| compound | space group | case | method | remark | result |
|---|---|---|---|---|---|
| monoclinic Ni3PtPd3Al | C2/c | - | hybrid DFT (HSE06) | doubtful: it includes the strain energy of another functional's geometry | formation energy -0.45 eV/atom |
| ScCu4P2 | - | (11-20)-oriented slab, approximately 8 Å thick, indexed in the unit cell of the ordered structure | DFT-LDA | - | E_vac − EF 4.34 eV |
| rhombohedral Fe6CoPd | R-3m | point defect Ru_{Fe} (next to 1 Co, 10 Fe and 3 Pd), sublattice concentration 1/24 | DFT (PBEsol) | - | substitution energy 0.82 eV |
| tetragonal Ru3NiAl4 | I4/mmm | neutral point defect Ru_{Ni}, 32 atoms/cell | HISS | - | electronic DOS in a window of about ±0.4 eV centered on the Fermi energy 0.356 states/eV per atom |
| trigonal WMo2VS8 | P3m1 | point defect Sb_{S} (site 4 of 8), sublattice concentration 1/24 | rVV10 | - | electronic DOS in a window of about ±0.4 eV centered on the Fermi energy 0.231 states/eV per atom; spin polarisation of the electronic states near the Fermi level 2.73 %; net spin magnetization integrated over the cell 1.554 μ_B; largest atomic spin magnetic moment 0.403 μ_B |
| VMoF6 | R-3 | (10-10) surface, 4.5 Å film | LDA+U | - | magnetic moment per atom 0.62 μ_B/atom |
| (10-11)-oriented AlB2-type TaB2 surface | P6/mmm | film thickness 8.3 Å | DFT (r2SCAN) | - | γ_surf 1.58 J m⁻² |
| monoclinic CoCu2Al4 | C2/m | - | EAM (force field) | doubtful: it relaxed to a cell whose proportions differ from the given one's by over 8% | lowest Γ-point phonon frequency excluding acoustic modes (imaginary reported as negative) 90.63 1/cm |
| trigonal IrCoCu2Al6 | P3m1 | point defect Au_{Ir}, sublattice concentration 1/4 | vdW-DF | - | electronic DOS in a window of about ±0.4 eV centered on the Fermi energy 0.250 states/eV per atom |
| (11-20)-oriented rhombohedral InCrO2 surface | R-3m | film thickness 7.5 Å | DFT (r2SCAN) | - | E_vac − EF 3.69 eV |
| Ti5Ru3 | - | (110) film, about 9 Å thick, with Ni for the outermost Ru | DFT (r2SCAN) | - | E_vac − EF 4.03 eV |
| orthorhombic Zr4AlN2 | Cmcm | point defect O_{N}, sublattice concentration 1/8 | DFT (PBEsol) | doubtful: it relaxed to a cell whose proportions differ from the given one's by over 8% | electronic DOS in a window of about ±0.4 eV centered on the Fermi energy 0.427 states/eV per atom |
| hexagonal perovskite BaNiO3 | - | point defect Be_{Ni}, sublattice concentration 1/6 | hybrid DFT (HSE06) | - | calculated occupied-unoccupied gap 1.839 eV; net spin magnetization integrated over the cell 2 μ_B; largest atomic spin magnetic moment 0.674 μ_B |
| rhombohedral BaIr | R-3m | - | HSEsol | - | magnetic moment per atom 0.40 μ_B/atom |
| cubic MgHf3N4 | Pm-3m | neutral point defect V_{Mg}, vs. pure elements, 32 atoms/cell | rev-vdW-DF2 | doubtful | defect formation energy 1.84 eV |
| Zr6IrTe2 | P31m | neutral Te vacancy, 27-atom cell | DFT (r2SCAN) | - | avg. 1NN radial relaxation around the defect (+ outward, − inward) -0.001 angstrom; largest displacement of a host atom 0.113 angstrom |